Calculations on SiP₂O₇ (P6₃/m, hexagonal) (+2% equibiaxial strain in (0001)) with revTPSS yield an electron effective mass m* of 0.53 m_e. Calculations on half-Heusler TiNiPb (F4̄3m, cubic) with r²SCAN yield an electron effective mass m* of 0.79 m_e. Calculations on AgSc4AlSe8 (P-42m) with PBEsol yield an electron effective mass m* of 1.90 m_e. Calculations on C32H34N2O2S2 (P-1) (at 1.5 GPa) with SCC-DFTB+LJ (tight binding) (remark: doubtful) yield an electron effective mass m* of 7.35 m_e. Calculations on C₄H₇BrINTe₂ (Cc, monoclinic) (-1% uniaxial strain parallel to [001]) with PBEsol yield an electron effective mass m* of 1.89 m_e. Calculations on NaLiCa₂I₆ (R3, rhombohedral) with PBEsol yield an electron effective mass m* of 0.83 m_e. Calculations on MgGeO₃ (P2₁/m, monoclinic) (at 1 gigapascals) with r²SCAN+D3(BJ) yield an electron effective mass m* of 0.38 m_e. With r²SCAN, we obtain for KHBr₂ (I4/mcm, tetragonal) (shear strain of +1.5% between the [001] and [100] directions) an electron effective mass m* of 0.36 m_e. With TPSS, we obtain for Ag₄SiGeS₆ (Cm, monoclinic) an electron effective mass m* of 0.21 m_e. With rVV10, we obtain for C₄H₈N₂O₃ (P2₁, monoclinic) (at 1 gigapascals) an electron effective mass m* of 3.40 m_e. Calculations on UCu₂P₂O₁₀ (C2/m, monoclinic) with PBEsol+U (remark: doubtful) yield an electron effective mass m* of 2.55 m_e. Calculations on fcc Ar (Fm3̄m, cubic) (-0.8% equibiaxial strain in (111)) with SCAN+rVV10 yield an electron effective mass m* of 0.53 m_e. In the lab, unstrained Ar (solid, Fm-3m) shows an electron mass of 0.5 m_e (from Wannier series of Xe impurity, impurity exciton spectra). Calculations on chalcopyrite CdSnP₂ (I4̄2d, tetragonal) (+2% (100) biaxial strain, out-of-plane dimension fixed) with r²SCAN yield an electron effective mass m* of 0.06 m_e. As measured, unstrained CdSnP2 (I-42d) has an electron mass of 0.035 m_e (density-of-states). With PBEsol+U, we obtain for ZnGa₂O₄ spinel (+1.6% uniaxial strain parallel to [001]) an electron effective mass m* of 0.24 m_e. With PBEsol, we obtain for SbVO₄ (I4₁/a, tetragonal) an electron effective mass m* of 0.83 m_e. Calculations on GaSCl (Amm2, orthorhombic) (+1.5% equibiaxial strain in (001)) with SCAN+rVV10 yield an electron effective mass m* of 0.31 m_e.